r²SCAN run on non-crystalline InGaZnO4, O atom (bonded to 2 In and 1 Zn; 2.82 Å from the defect) at interstitial H (charge -1; as H on metal; nearest metals Zn at 1.8 Å, In at 2.0 Å, Ga at 2.8 Å, Ga at 3.1 Å and In at 3.2 Å) (remark: such values missed their lab check; a learned potential made the glass; usually not the lowest form at this charge) finished: ¹⁷O QCC (C_Q) = -3.00 MHz, quadrupole asymmetry parameter η = 0.88